When beta-PbO (Pbcm) (+1.6% uniaxial strain along [001]) is calculated with HSE06+D3, the first-shell Pb bond distance (max.) is 2.491 Å and the average lateral strain is -0.559 %.